Calculated properties

[GGA-PBEsol] SnGe2Se3(010) (space group Cm, No. 8), film 4.0 angstroms in thickness: computed minimum vertical band gap = 1.406 eV
[rev-vdW-DF2] ordered Ga0.5Al0.5N(11-20) (space group P3m1, No. 156), film 9.4 angstroms in thickness: ionization potential = 6.05 eV
[GGA-PBE] InAl2As3(11-20) (space group P3m1, No. 156), film 6.2 angstroms in thickness: average nearest-neighbor distance = 2.499 Å, geometric slab thickness excluding atomic radii = 4.922 Å, minimum nearest-neighbour distance = 2.449 Å
[GGA-PBE] lithium cobalt dioxide (space group P6_3mc, No. 186): unit-cell parameter a = 2.836 Å, lattice parameter c = 9.508 Å, ρ = 4.909 g/cc, average nearest-neighbor distance = 1.966 Å, minimum nearest-neighbour distance = 1.930 Å; vs expt.: a = 2.806, c = 9.52 Å (O2); LiCoO2 (R-3m): density = 5.1 g/cm³
[GGA-PBEsol] ordered Si2.5Ge1.5C(100) (space group I-4m2, No. 119), film 3.6 angstroms in thickness: surface energy per unit area = 0.92 J/m^2
[GGA-PBEsol] tantalum monoarsenide(100) (space group I4_1md, No. 109), film 8.7 angstroms in thickness (remark: doubtful: it includes the strain energy of another functional's geometry): surface energy per unit area = 2.57 J/m^2
[PET-MAD-S 1.6 (machine-learned potential)] strontium monosilicide(100) (space group Cmcm, No. 63), film 7.1 angstroms in thickness: surface energy per unit area = 1.05 J/m^2
[PET-OMAD-S+D3(BJ) (machine-learned potential)] SnSeS (space group P1, No. 1), freestanding sheet, layer number N = 1: energy of cleavage = 0.53 J/m^2
[r²SCAN] nickelous oxide (space group R-3m, No. 166), substitutional Fe on the Ni site, 1/14 substitution (remark: doubtful: it includes the strain energy of another functional's geometry): energy of substitution = 0.23 eV
[MACE-MPA-0 (machine-learned potential)] rubidium hexabromotellurate(IV) (space group Fm-3m, No. 225): volume per atom = 38.4 Å^3/atom
[GLLB-SC] zinc-blende GaAs (space group F-43m), (110) surface, 16.3 Å film: computed minimum vertical band gap = 1.336 eV; vs expt.: bulk GaAs (F-43m): band gap = 1.4 eV (300 K)
[SevenNet-0 (machine-learned potential)] low quartz (silicon(IV) oxide), (0001)-oriented surface, film 11.0 angstroms in thickness: surface energy per unit area = 2.20 J/m^2; vs expt.: SiO2 (quartz, P3121): mean surface energy = 0.78 J/m² (powder)
[SevenNet-0 (machine-learned potential)] Pd3PtTe4 (space group P-3m1, No. 164): wavenumber of the lowest-lying optical phonon at the Brillouin zone centre (negative if imaginary) = 18.87 cm-1
[GGA-PBEsol] InAlPSb (space group P-4m2, No. 115), neutral P vacancy defect (next to 4 Al), pure-element reservoirs, 32-atom supercell: formation energy = 3.22 eV
[r²SCAN] ordered Ga0.2Al0.8Sb(11-20) (space group R3m, No. 160), film 4.3 angstroms in thickness: surface energy per unit area = 0.52 J/m^2
[r²SCAN] ordered Sn0.5Ge0.25Si0.25(11-20) (space group P3m1, No. 156), H-passivated thin film, t = 4.2 Å: slab thickness between the outermost non-H nuclei = 2.297 Å, closest contact distance among atoms other than hydrogen = 2.389 Å
[SevenNet-l3i5 (machine-learned potential)] BaScO2F (space group P4/mmm, No. 123): G_VRH = 69.72 GPa, Young's modulus (Voigt–Reuss–Hill average) = 173.8 GPa, C11 = 221.9 GPa, C12 = 87.56 GPa, C13 = 50.05 GPa, C33 = 212.1 GPa
[GGA-PBE] ordered WGe0.8Si1.2 (space group P1, No. 1), neutral Ge vacancy defect (site 1 of 4), calculated in a cell of 30 atoms: DOS within ~0.4 eV of EF = 0.316 states/eV per atom
[WC] Si2GeS6 (space group C2, No. 5) (remark: doubtful: it includes the strain energy of another functional's geometry): E_f = -0.46 eV/atom
[EAM (force field)] NiCu2(100) (space group Immm, No. 71), film 5.0 angstroms in thickness: surface energy per unit area = 1.81 J/m^2
[WC] WSi3C4(11-20) (space group P3m1, No. 156), film 7.8 angstroms in thickness: computed electronic band gap = 0.00 eV
[MACE-MPA-0+D3(BJ) (machine-learned potential)] ordered Cd0.5Zn0.5S (space group P3m1, No. 156), neutral Zn vacancy defect, pure-element reservoirs, 36-atom supercell: formation energy = 2.98 eV
[GGA-PBE] Ti5Nb(010) (space group Cm, No. 8), film 4.3 angstroms in thickness: average nearest-neighbor distance = 2.672 Å, geometric slab thickness excluding atomic radii = 2.741 Å, minimum nearest-neighbour distance = 2.430 Å
[PBE0] Cd2HgZn3Se3Te3 (space group P31m, No. 157): computed electronic band gap = 1.34 eV
[DFT-LDA] ordered Ge0.5Si0.5O2 (space group P2_1, No. 4), substitutional P on the O site (site 1 of 4), 1/16 substitution: net spin magnetization integrated over the cell = 1 μ_B, maximum spin magnetic moment on a single atom = 0.365 μ_B
[GGA-PBE] Ba5Ge3 (space group P4/ncc, No. 130), neutral Ge interstitial, calculated in a cell of 32 atoms: DOS within ~0.4 eV of EF = 0.637 states/eV per atom
[LAK] InAlO3 (space group Cm, No. 8) (remark: doubtful: it includes the strain energy of another functional's geometry): E_f = -2.49 eV/atom
[PET-MAD-S 1.6 (machine-learned potential)] Ca2OsH6 (space group Fm-3m), (111) surface, 16.5 Å film: surface energy per unit area = 0.64 J/m^2
[GGA-PBE] CdHg2Te3 (space group P3m1), Br substituting for Te (next to 4 Hg), 1 in 12 (remark: doubtful): energy of substitution = -0.14 eV
[GGA-PBEsol] Co2Pd (space group Immm), (001) surface, 11.9 Å film: average nearest-neighbor distance = 2.468 Å, geometric slab thickness excluding atomic radii = 10.27 Å, minimum nearest-neighbour distance = 2.456 Å
[rSCAN] Ga3P2As (space group P3m1), (11-20) surface, 7.9 Å film: electron affinity (EA) = 4.09 eV
[r²SCAN+rVV10] ordered In0.5Ga0.5S (space group R3m, No. 160), freestanding sheet, 4-layer-thick film: computed minimum vertical band gap = 1.070 eV